Computed values

Q: What does DFT-r2SCAN give for Ir (Fm-3m) (under a constant hydrostatic tension of 2 GPa, in tension along [111], other stresses relaxed, stress and strain counted from the hydrostatic state) (remark: past the first instability in r2SCAN)?
A: The d_min(Ir–Ir) at peak stress (neighbor pairs of the unstrained lattice) is 2.65 Å and the maximum Ir-Ir distance at maximum stress among pairs that are neighbors at zero strain is 3.03 Å.